Simulation summary

AlTiN2 [R-3m], dilute In solute
functional: r²SCAN
heat of solution of In on Al's site: 2.67 eV
heat of solution of In on Al's site at saturation: 2.67 eV
change of volume by one atom of In on Al's site: 9.7 Å³